Calculated properties

| formula | space group | method | result |
|---|---|---|---|
| SrLaY2Co | P4/mmm | r2SCAN | Sr 4d PDOS at EF (states/eV/Sr atom) 0.62; La 5d PDOS at EF (states/eV/La atom) 0.72; La 4f PDOS at EF (states/eV/La atom) 0.11; Y 4d PDOS at EF (states/eV/Y atom) 0.90; Co 3d PDOS at EF (states/eV/Co atom) 0.29 |
| ScNb₃C₄ | Cmmm | r2SCAN | number of electrons in occupied 3d states per Sc atom 1.9; number of electrons in occupied 4d states per Nb atom 3.8; number of electrons in occupied 2p states per C atom 3.3; band center ε_2p − EF of occupied C states -3.81 eV |